DFT results

(101) surface of α-cristobalite SiO2 with 4.9 Q³ silanols per nm², reaction O-SiH2(NHtBu)* + iPrOH → O-SiH2(OiPr)* + tBuNH2 (co-reactant's ligand exchange; following O-H* + SiH2(NHtBu)2 → O-SiH2(NHtBu)* + tBuNH2; the grafted Si is bonded to one O of the surface), cell area 1.63 nm² by r2SCAN+rVV10 (remark: not checked against measurements) => adsorption energy prior to reaction (negative values indicate binding) -0.92 eV, net energy change from isolated reactants to isolated products -0.18 eV, E(separated products) − E(separated reactants) at the best site found -0.34 eV